## DyRhSn in P-62m, hexagonal
r2SCAN meta-GGA results
Drude plasma frequency: 3.32 eV
rms electron group velocity at EF: 3.90 ×10⁵ m/s
ρ0 × λ: 20.0 ×10⁻¹⁶ Ω m²
ħω_p,min: 2.76 eV
largest principal plasma frequency: 4.23 eV
ρλ product along the best axis: 12.4 ×10⁻¹⁶ Ω m²

## AuCa2In in P4/mmm, tetragonal
r2SCAN meta-GGA results
wavelength of the reflectance dip: 460 nm
dip reflectance: 43 %

## CuMg14Nb in P-6m2, hexagonal
r2SCAN meta-GGA results
slope of ln(magnetic moment) vs. ln(volume): 7.24
inverse volume compressibility: 44.0 GPa

## Li8NbO6 in P-1, triclinic
r2SCAN shifted to the HSE06 gap results
refractive index at 589 nm for light polarized at 43° to b: 1.87
refractive index at 589 nm nearly normal to the bc plane: 1.97
RI at 589 nm (42° from the c axis): 2.01

## Ag2F6GaPd in P-1, triclinic
r2SCAN meta-GGA results
site-averaged Pd spin moment (incl. induced contributions): 1 Bohr magnetons

## C14H10BrNO2 in Cc
HSE06 hybrid DFT results
calculated Eg: 3.86 eV

## CoHPSr in P4/nmm, tetragonal
r2SCAN meta-GGA results
unscreened plasma energy of the conduction electrons: 3.42 eV
smallest principal value of unscreened ħω_p: 0.33 eV
lowest-energy plasmon: 15.54 eV
fraction of incident sunlight absorbed by an opaque specimen: 62 %
light transmittance τv of a 10 nm layer: 52 %
spectral width of the hyperbolic regime: 0.64 eV

## NiPdZnIn in F-43m
r2SCAN meta-GGA results
Drude plasma frequency: 7.33 eV
rms electron group velocity at EF: 8.34 ×10⁵ m/s
ρ0 × λ: 7.76 ×10⁻¹⁶ Ω m²

## In6MgZr in P4/mmm, tetragonal
r2SCAN meta-GGA results
Mg–In nearest-neighbor distance: 3.16 Å
first-neighbor distance r(In–In): 3.17 Å
Zr–In nearest-neighbor distance: 3.18 Å

## Sr2PdZn2P3 in P63/mmc
r2SCAN meta-GGA results
unscreened plasma energy of the conduction electrons: 2.98 eV
smallest principal value of unscreened ħω_p: 0.18 eV
lowest-energy plasmon: 14.20 eV
onset of interband transitions: 0.66 eV
fraction of incident sunlight absorbed by an opaque specimen: 66 %
light transmittance τv of a 10 nm layer: 55 %

## HfN4Sc4 in R-3m, rhombohedral
r2SCAN meta-GGA results
3d-projected local density of states at the Fermi level per eV per scandium atom: 0.65
5d-projected local density of states at the Fermi level per eV per hafnium atom: 0.26
2p-projected local density of states at the Fermi level per eV per nitrogen atom: 0.060

## As4CuRh3Sr2 in P-4m2, tetragonal
r2SCAN meta-GGA results
Rh–As nearest-neighbor distance: 2.46 Å
Cu–As nearest-neighbor distance: 2.53 Å
Sr–As nearest-neighbor distance: 3.28 Å

## Bi2CoO5 in C2/c, monoclinic
r2SCAN+U results
E_above_hull: 133 meV per atom
ρ: 7.49 g/cc
formation energy with SOC: -1.021 eV/atom

## Au2FrRb in Amm2, orthorhombic
r2SCAN meta-GGA results
c-axis hole effective mass: 0.23 m_e
effective mass of holes in the a direction: 0.59 m_e
effective hole mass parallel to b: 0.62 m_e

## Pd3S4Sr in Pm-3n, cubic
r2SCAN meta-GGA results
Drude plasma frequency: 0.51 eV
rms electron group velocity at EF: 2.02 ×10⁵ m/s
ρ0 × λ: 456 ×10⁻¹⁶ Ω m²

## As2PtRb2S6 in P-3, trigonal
r2SCAN+rVV10 results
rubidium 4p occupation number per atom: 6.0
band center ε_4p − E_VBM of occupied Rb states: -10.90 eV
platinum 5d occupation number per atom: 8.2
band center ε_5d − E_VBM of occupied Pt states: -4.30 eV
arsenic 4s occupation number per atom: 1.7
band center ε_4s − E_VBM of occupied As states: -10.64 eV

## Tl2RaBr8 in C2/m
r2SCAN+rVV10 results
volume per atom: 37.4 A^3/atom

## HfNbRh6 in P4/mmm
r2SCAN meta-GGA results
electric field gradient Vzz at Hf: 1.27 ×10²¹ V/m²
quadrupole asymmetry parameter for hafnium: 0.00
absolute value of the nuclear quadrupole coupling constant of hafnium: 104 MHz
highest nuclear quadrupole resonance frequency of hafnium: 22.2 MHz
electric field gradient Vzz at Nb: -0.36 ×10²¹ V/m²
quadrupole asymmetry parameter for niobium: 0.00

## Y2NiPt2 in Immm
r2SCAN meta-GGA results
electronic density of states at the Fermi level N(EF): 0.80 per eV per atom

## AgCuMgRh in F-43m, cubic
r2SCAN meta-GGA results
CIELAB lightness L*: 78
a* (CIELAB colour): 6
b* (CIELAB color): 4
C*: 7

## Ca3MnO6Zn in R-3c, rhombohedral
r2SCAN+U results
second-order elastic constant C11: 230 GPa
second-order elastic constant C12: 92.8 GPa
second-order elastic constant C13: 65.7 GPa
second-order elastic constant C33: 317 GPa
second-order elastic constant C44: 66.2 GPa
second-order elastic constant C14: 1.2 GPa

## La2Mg3Ag2 in C2/m
r2SCAN meta-GGA results
resistivity–mean free path product along the worst axis: 23.3 ×10⁻¹⁶ Ω m²

## Cu3Si in C2/m
r2SCAN meta-GGA results
modulus of rigidity (G): 56.5 GPa
modulus of elasticity in tension: 152 GPa
Poisson's ratio ν: 0.34
ρ: 7.79 g/cc
inverse volume compressibility: 161 GPa
universal anisotropy factor AU: 1.4

## Ag(C4H4N2)(NO2) in C2/c, monoclinic
r2SCAN+rVV10 results
nitrogen 2p occupation number per atom: 3.0
band center ε_2p − E_VBM of occupied N states: -5.31 eV
hydrogen 1s occupation number per atom: 0.6
band center ε_1s − E_VBM of occupied H states: -6.57 eV

## AlMgSc2 in Fm-3m, cubic
r2SCAN meta-GGA results
scandium 3d occupation number per atom: 2.0
centre of gravity of the occupied Sc 3d states with respect to the Fermi energy: -1.31 eV
aluminum 3p occupation number per atom: 3.0
centre of gravity of the occupied Al 3p states with respect to the Fermi energy: -2.09 eV

## F6LiRuSr in P312, trigonal
r2SCAN meta-GGA results
magnetic moment on the ruthenium atom: 0.66 Bohr magnetons

## Hf4Fe2Al5 in P2/m
r2SCAN meta-GGA results
volume per atom: 17.5 A^3/atom

## Cl8InNa5 in Cmmm, orthorhombic
HSE06 hybrid DFT results
calculated smallest valence-to-conduction band separation at the same k-point: 5.25 eV
calculated band gap in the presence of spin-orbit coupling: 5.17 eV

## CuGa6Ni in Cmmm, orthorhombic
r2SCAN meta-GGA results
volume-specific absorption cross-section σ_abs/V of a small sphere in H₂O (400–700 nm): 9.3 μm²/μm³
volume-specific absorption cross-section σ_abs/V of a small sphere in H₂O (700–1350 nm): 3.4 μm²/μm³

## La3Sc in C2/m, monoclinic
r2SCAN meta-GGA results
lanthanum 5d occupation number per atom: 2.5
centre of gravity of the occupied La 5d states with respect to the Fermi energy: -0.97 eV
lanthanum 4f occupation number per atom: 0.1
centre of gravity of the occupied La 4f states with respect to the Fermi energy: -0.59 eV
scandium 3d occupation number per atom: 1.5
centre of gravity of the occupied Sc 3d states with respect to the Fermi energy: -0.76 eV

## AlSc3Zn2 in P4/mmm, tetragonal
r2SCAN meta-GGA results
total magnetic moment per atom: 0.00 μB/atom

## Ag4AuPt in C2/m, monoclinic
r2SCAN meta-GGA results
real part of the relative permittivity at 633 nm: -9.0
dielectric loss factor ε″ at 633 nm wavelength: 11